Simulation summary

When Ge at the Al position (Ge(Al)) in orthorhombic Ag5Al (space group Pmmn) (substituted fraction x = 1/4) is calculated with MS-B86bl, the D(E) averaged from about 0.4 eV below to about 0.4 eV above E_F is 0.293 states/eV per atom.
We ran HSE on Ge at the Bi position (Ge(Bi)) (9-fold site) in orthorhombic Ca5Bi3O (space group Fmmm) (substituted fraction x = 1/12) and found that its D(E) averaged from about 0.4 eV below to about 0.4 eV above E_F is 0.100 states/eV per atom.
We ran HSE on a neutral Ni antisite on the Si site (Ni(Si)) in tetragonal HfNi4Si2 (space group P42/mnm) (28-site supercell) and found that its D(E) averaged from about 0.4 eV below to about 0.4 eV above E_F is 0.503 states/eV per atom.
We ran r²SCAN+SOC on Ag at the Hf position (Ag(Hf)) in tetragonal Hf2Si (space group I4/mcm) (substituted fraction x = 1/16) and found that its D(E) averaged from about 0.4 eV below to about 0.4 eV above E_F is 0.531 states/eV per atom.
When Bi substituting for Ta (site 1 of 2) in 4Hc-TaSe2 (space group P63mc) (1 in 12) is calculated with rev-vdW-DF2, the D(E) averaged from about 0.4 eV below to about 0.4 eV above E_F is 0.639 states/eV per atom.
We ran r²SCAN on 1T-PdTe2 and found that its D(E) averaged from about 0.4 eV below to about 0.4 eV above E_F is 0.461 states/eV per atom.
When Co substituting for Fe in FeIrO4 (space group I41md) (1 in 4) is calculated with GGA-PBEsol, the D(E) averaged from about 0.4 eV below to about 0.4 eV above E_F is 0.527 states/eV per atom, the spin polarization near E_F is -1.97 %, the net magnetic moment of the simulation cell (spin only) is 1.208 Bohr magnetons and the largest single-site spin moment (m_max) is 1.080 Bohr magnetons.
We ran HSE on a neutral Hf vacancy (next to 2 Al and 8 Ge) in Hf4AlGe7 (space group C2) (48-atom cell) and found that its D(E) averaged from about 0.4 eV below to about 0.4 eV above E_F is 0.224 states/eV per atom.
When WPt4 (space group C2/m) is calculated with mBEEF, the D(E) averaged from about 0.4 eV below to about 0.4 eV above E_F is 0.833 states/eV per atom.
We ran rev-vdW-DF2 on Ge at the Al position (Ge(Al)) (11-fold site) in monoclinic CrPt2Al4 (space group C2/m) (substituted fraction x = 1/24) and found that its D(E) averaged from about 0.4 eV below to about 0.4 eV above E_F is 0.271 states/eV per atom, its spin polarization near E_F is 2.41 %, its net magnetic moment of the simulation cell (spin only) is 0.108 Bohr magnetons and its largest single-site spin moment (m_max) is 2.797 Bohr magnetons.
We ran HSE03 on orthorhombic Pt3Ge2 (space group Cmcm) and found that its D(E) averaged from about 0.4 eV below to about 0.4 eV above E_F is 0.323 states/eV per atom.
When La at the Ba position (La(Ba)) in orthorhombic Ba2Au4Ga3Sb (space group C222) (substituted fraction x = 1/6) is calculated with vdW-DF-cx, the D(E) averaged from about 0.4 eV below to about 0.4 eV above E_F is 0.496 states/eV per atom.
We ran HSE12s on FePd8Ni2 (space group C2/m) (remark: doubtful: the cells may be in different spin or electronic states, so their differences needn't come from the stated change) and found that its D(E) averaged from about 0.4 eV below to about 0.4 eV above E_F is 0.316 states/eV per atom, its spin polarization near E_F is -37.32 % and its largest single-site spin moment (m_max) is 3.747 Bohr magnetons.
We ran GFN1-xTB (tight binding) on P substituting for Si (site 5 of 7) in Si7C (space group Pm) (7.14% P) and found that its D(E) averaged from about 0.4 eV below to about 0.4 eV above E_F is 0.285 states/eV per atom.
When a neutral I vacancy defect (Vac(I)) (site 1 of 3) in triclinic CuI3 (space group P-1) (32-site supercell) is calculated with LDA, the D(E) averaged from about 0.4 eV below to about 0.4 eV above E_F is 0.644 states/eV per atom.
We ran GGA-PBEsol on orthorhombic Co5Ge (space group Cmmm) and found that its D(E) averaged from about 0.4 eV below to about 0.4 eV above E_F is 1.260 states/eV per atom, its spin polarization near E_F is -42.39 % and its largest single-site spin moment (m_max) is 1.416 Bohr magnetons.
We ran r²SCAN+SOC on a neutral Ba vacancy defect (Vac(Ba)) in hexagonal BaAg2Sn3 (space group P6/mmm) (36-site supercell) and found that its D(E) averaged from about 0.4 eV below to about 0.4 eV above E_F is 0.345 states/eV per atom.
We ran r²SCAN on Pd at the Cu position (Pd(Cu)) in cubic NbIrCu4 (space group F-43m) (substituted fraction x = 1/16) and found that its D(E) averaged from about 0.4 eV below to about 0.4 eV above E_F is 0.391 states/eV per atom.
We ran HSE12 on Mg at the Ti position (Mg(Ti)) (site 2 of 3) in tetragonal Ti5Cu3 (space group P4/mmm) (substituted fraction x = 1/20) and found that its D(E) averaged from about 0.4 eV below to about 0.4 eV above E_F is 0.532 states/eV per atom.
When Zr3Pd2Al (space group P4/mmm) is calculated with AM05, the D(E) averaged from about 0.4 eV below to about 0.4 eV above E_F is 0.902 states/eV per atom.
We ran SG4 on a neutral Al vacancy defect (Vac(Al)) in hexagonal Ta3AlB8 (space group P6/mmm) (48-site supercell) and found that its D(E) averaged from about 0.4 eV below to about 0.4 eV above E_F is 0.232 states/eV per atom.
We ran WC on Mg at the Cu position (Mg(Cu)) in θ-Al2Cu (space group I4/mcm) (dopant: Mg, 25%) and found that its D(E) averaged from about 0.4 eV below to about 0.4 eV above E_F is 0.313 states/eV per atom.
We ran LDA on monoclinic La2Ir2Al3 (space group C2/m) and found that its D(E) averaged from about 0.4 eV below to about 0.4 eV above E_F is 0.629 states/eV per atom.
We ran HSE on Nb3Mo3CN5 (space group P3m1) and found that its D(E) averaged from about 0.4 eV below to about 0.4 eV above E_F is 0.350 states/eV per atom.
We ran r²SCAN on rhombohedral PtAuMg2 (space group R-3m) and found that its D(E) averaged from about 0.4 eV below to about 0.4 eV above E_F is 0.365 states/eV per atom.
When Bi at the Te position (Bi(Te)) in 1T-SiTe2 (substituted fraction x = 1/36) is calculated with r²SCAN+D3(BJ) (remark: doubtful), the D(E) averaged from about 0.4 eV below to about 0.4 eV above E_F is 0.364 states/eV per atom.
We ran r²SCAN+SOC on S substituting for Se in La2PtSe (space group R-3m) (1 in 7) and found that its D(E) averaged from about 0.4 eV below to about 0.4 eV above E_F is 0.658 states/eV per atom.
When Co at the Rh position (Co(Rh)) in cubic V6RhPt (space group Pm-3) (substituted fraction x = 1/4) is calculated with GGA-PBEsol, the D(E) averaged from about 0.4 eV below to about 0.4 eV above E_F is 1.138 states/eV per atom.
When Hf substituting for Nb (4-fold site) in Nb5Si3 (space group Fmmm) (1 in 20) is calculated with HISS, the D(E) averaged from about 0.4 eV below to about 0.4 eV above E_F is 0.267 states/eV per atom.
We ran HSE on Ir at the Ru position (Ir(Ru)) (site 2 of 3) in orthorhombic La2Ru3CoGa4 (space group C222) (substituted fraction x = 1/9) (remark: doubtful: the average over energy may be far from the value at the Fermi level itself, and can even change the other way) and found that its D(E) averaged from about 0.4 eV below to about 0.4 eV above E_F is 0.324 states/eV per atom.
We ran r²SCAN on a neutral La vacancy defect (Vac(La)) (4-fold site) in tetragonal La3SnO2 (space group I4/mmm) (30-site supercell) and found that its D(E) averaged from about 0.4 eV below to about 0.4 eV above E_F is 0.233 states/eV per atom.
We ran r²SCAN on Mo at the Fe position (Mo(Fe)) in tau4-FeAl3Si2 (space group Pbcn) (substituted fraction x = 1/4) and found that its D(E) averaged from about 0.4 eV below to about 0.4 eV above E_F is 0.293 states/eV per atom.